Calculated properties

crystal & symmetry & case & theory & remark & result \\
\hline
monoclinic HfO2 & P21/c & titanium-tin pair (Ti_{Hf}–Sn_{Hf}) & hybrid DFT (HSE06) & - & total spin moment for q = +1 1 Bohr magnetons; total spin moment for q = 0 0 Bohr magnetons; total spin moment for q = -1 1 Bohr magnetons; total spin moment for q = -3 1 Bohr magnetons \\
monoclinic ZrO2 & - & strontium dopant on a zirconium site (Sr_{Zr}) & hybrid DFT (HSE06) & - & total spin moment for q = -2 0 Bohr magnetons \\
alpha-Al2O3 & R-3c & hydrogen-chlorine pair (H_{i}–Cl_{O}) & hybrid DFT (HSE06) & a lower state of Cl_O–H_i(+3) may be missing & total spin moment for q = +3 1 Bohr magnetons \\
alpha-quartz SiO2 & P3221 & fluorine-aluminum pair (F_{i}–Al_{Si}) & hybrid DFT (HSE06) & Al_Si–F_i(0) can rearrange into a lower defect; Al_Si–F_i can rearrange into a lower defect & total spin moment for q = 0 0 Bohr magnetons \\
wurtzite GaN & P63mc & Fe on Ga's site next to a vacancy of N & hybrid DFT (HSE06) & - & total spin moment for q = +3 5 Bohr magnetons; total spin moment for q = +2 4 Bohr magnetons; total spin moment for q = +1 5 Bohr magnetons; total spin moment for q = 0 4 Bohr magnetons; total spin moment for q = -1 3 Bohr magnetons \\